Calculated properties

wurtzite-phase Zn0.67Mg0.33O (0001) layer between two grounded Ti (0001) contacts, 8 cation planes thick, ordered alloy with zigzag chains of the rarer cation, hcp Ti strained to fit the film, single domain, at the interface that the polarization points away from
functional: r²SCAN+rVV10
remark: not checked against measurements; an electrode reconstructed; an interface reacted
areal density of contacts from the film's Mg to the electrode's Ti: 11.0 per nm²
shortest length of contacts from the film's Mg to the electrode's Ti: 3.03 Å
mean length of contacts from the film's Mg to the electrode's Ti: 3.18 Å